Simulation summary

With RPBE, we obtain for B diffusion along the Σ3 (110) twist grain boundary in bcc W (remark: the same calculation in r2SCAN missed its lab check) a migration barrier of the interstitial B (along [1-12]) of 1.90 eV and a migration barrier of the interstitial B (along [1-1-1]) of 2.40 eV.
With DFT (PBEsol), we obtain for B diffusion along the Σ19 (116)[1-10] symmetric tilt grain boundary in bcc Mo (remark: the same calculation in r2SCAN missed its lab check) a migration barrier of the interstitial B (along [1-10]) of 1.39 eV.
Calculations on B diffusion along the coincidence interface of Rh(111) with two sheets of graphene (matched at 13:16 surface cells, rotated by 13.9°, graphene strained by -1.6% and -1.6%) with rev-vdW-DF2 (remark: the same calculation in r2SCAN missed its lab check; an idealized interface) yield a migration barrier of the interstitial B (along [-101]) of 0.60 eV and a migration barrier of the interstitial B (along [1-21]) of 0.60 eV.
Calculations on B diffusion along the coincidence interface of Rh(111) with N-terminated TiN(111) (matched at 16:13 surface cells, rotated by 13.9°, TiN strained by -0.4% and -0.4%) with DFT (PBEsol) (remark: the same calculation in r2SCAN missed its lab check; an idealized interface) yield a migration barrier of the interstitial B (along [-101]) of 1.48 eV and a migration barrier of the interstitial B (along [1-21]) of 1.48 eV.